First-principles data

According to vdW-DF3-opt2, Rh2VSn (I4/mmm) has a spin magnetic moment μS on the vanadium atom of 1.06 μ_B.
Experimentally, VOCl (Pmmn) has an ordered moment of 1.48 μB (orthorhombic, for V, 4 K). According to r2SCAN meta-GGA, VOCl (Pmmn) has a spin magnetic moment μS on the vanadium atom of 1.49 μ_B.